DFT results

Q: What does HSE06 give for a Si dangling bond (backed by three Si, a centre of the Pb family) near the interface of SiO2/Si0.75Ge0.25(110) strained to Si (0.7 Å into the Si0.75Ge0.25 from interface 2, total charge 0, reaction: Si-H + H2O → Si-OH + H2) (remark: one path at one site in one model; the bonds that change differ from those named; the products have a lower arrangement; not checked against measurements)?
A: The reverse barrier is 0.98 eV.